formula & symmetry & case & functional & result \\
\hline
Y$_2$N & No. 166 & - & r2SCAN+D4 & formation energy -1.27 eV atom⁻¹ \\
AcN & No. 186 & - & r²SCAN & calculated band gap 0.34 eV \\
layered perovskite RuSr$_2$O$_4$ & No. 139 & - & r²SCAN & formation energy -2.35 eV atom⁻¹ \\
GaAl7N8 & Cm & - & r²SCAN & formation energy -1.51 eV atom⁻¹ \\
Zn$_2$SiO$_4$-IV & - & In at the Si position & r2SCAN, against HSE06's band edges & acceptor energy level E$_A$ measured from the top of the valence band 1.78 eV; deepest defect transition level, from the nearer of the VBM and CBM 1.78 eV \\
Mo$_3$NbSc$_{17}$O$_{36}$ & No. 1 & - & r²SCAN & density 4.45 g/cm³; energy relative to the most stable decomposition products 17 meV per atom; atomisation energy per atom 6.86 eV atom⁻¹ \\
CrBa$_{24}$Si$_7$O$_{40}$ & No. 119 & - & r²SCAN & calculated band gap 1.81 eV \\
Ga$_2$FeZr$_6$ & No. 189 & - & r²SCAN & K$_0$ 104 GPa \\
RuSr$_4$O$_6$(11$\bar{2}$0) slab & No. 167 & - & r²SCAN & surface energy γ 0.89 J/m^2 \\
MgNaAs & No. 129 & - & the study of doping limits (r2SCAN, against HSE06's band edges) & E$_{CBM}$ − E$_{pin}$ for n-type doping -0.41 eV; E$_F$ − E$_V$ at the p-type doping limit -0.06 eV; lesser of the p-type doping limit above E$_V$ and the n-type doping limit below E$_C$ -0.41 eV \\
LaNi4(AsO3)(AsO5)(AsO4) & P1 & - & r2SCAN+U+rVV10 & density 5.75 g/cm³; energy relative to the most stable decomposition products 163 meV per atom \\
InHfAu$_2$ & No. 225 & - & LDA & calculated band gap 0.00 eV \\
GeSeS & No. 14 & - & DD-r2SCANH with spin-orbit coupling & calculated band gap 3.00 eV \\
ordered Ga$_{0.5}$Al$_{1.5}$O$_3$ & No. 148 & B interstitial & r²SCAN & B binding energy (one added atom) -6.45 eV; partial atomic volume of a single added B atom 14.2 Å3; change in total magnetic moment of the cell on adding one B atom 1 μB \\
CuSe$_6$Cl$_2$(111) slab & No. 2 & - & r²SCAN & E$_{ads}$(S) from r2SCAN 0.80 eV \\
Al2CO & R-3m & (01-12) surface & r²SCAN & surface energy γ 1.63 J/m^2 \\